Simulation summary

Compound; Space group; Method; Result
monoclinic Zn3SeTeS; #9; DFT (PBEsol); "Hill shear modulus 28.71 GPa; Young's modulus (Voigt–Reuss–Hill average) 74.77 GPa; frequency of the highest optical mode at Γ in the computed cell 303.2 cm-1; energy relative to the composition-weighted average of Zn3SeTe2 and Zn3SeS2 in their Cc forms 19.50 meV atom⁻¹; Hill-averaged Poisson ratio 0.302; longitudinal wave velocity of the polycrystalline aggregate 4.393 km s⁻¹"
monoclinic InGaAl4N5As; #8; PET-OMat-S (machine-learned potential); "Hill shear modulus 69.24 GPa; Young's modulus (Voigt–Reuss–Hill average) 177.4 GPa; frequency of the highest optical mode at Γ in the computed cell 740.5 cm-1; energy relative to the composition-weighted average of Ga2Al4N5As and In2Al4N5As in their Cm forms -14.11 meV atom⁻¹; Hill-averaged Poisson ratio 0.281; longitudinal wave velocity of the polycrystalline aggregate 7.047 km s⁻¹"
tetragonal Ir10CoNi; #139; PET-OMat-S (machine-learned potential); "Hill shear modulus 186.2 GPa; Young's modulus (Voigt–Reuss–Hill average) 463.3 GPa; frequency of the highest optical mode at Γ in the computed cell 242.3 cm-1; energy relative to the composition-weighted average of Ir5Ni and Ir5Co in their P4/mmm forms 2.940 meV atom⁻¹; Hill-averaged Poisson ratio 0.244; longitudinal wave velocity of the polycrystalline aggregate 5.213 km s⁻¹"
trigonal HfTaSi2C4; #156; MACE-MPA-0 (machine-learned potential); "Hill shear modulus 44.92 GPa; Young's modulus (Voigt–Reuss–Hill average) 124.0 GPa; C11 279.0 GPa; C12 120.2 GPa; C13 109.2 GPa; C33 311.3 GPa"
orthorhombic Au2Cu3AgIn2; #21; SevenNet-l3i5 (machine-learned potential); "Hill shear modulus 9.18 GPa; Young's modulus (Voigt–Reuss–Hill average) 26.76 GPa; Hill-averaged Poisson ratio 0.458; longitudinal wave velocity of the polycrystalline aggregate 3.231 km s⁻¹; speed of sound (shear waves, polycrystal) 0.897 km s⁻¹; θD from elastic constants 119.0 K"
cubic TiMnRhSn; #216; optB88-vdW; "Hill shear modulus 86.71 GPa; Young's modulus (Voigt–Reuss–Hill average) 225.2 GPa; C11 296.0 GPa; C12 131.6 GPa; C44 89.85 GPa; Hill-averaged Poisson ratio 0.299"
tetragonal PtPdNi2Si2; #99; PET-OMat-S (machine-learned potential); "Hill shear modulus 63.14 GPa; Young's modulus (Voigt–Reuss–Hill average) 170.9 GPa; C11 236.6 GPa; C12 172.3 GPa; C13 150.7 GPa; C33 344.5 GPa"
orthorhombic Li3Sb; #71; DFT (PBEsol); "Hill shear modulus 27.92 GPa; Young's modulus (Voigt–Reuss–Hill average) 65.79 GPa; Hill-averaged Poisson ratio 0.178; longitudinal wave velocity of the polycrystalline aggregate 4.538 km s⁻¹; speed of sound (shear waves, polycrystal) 2.840 km s⁻¹; θD from elastic constants 361.5 K"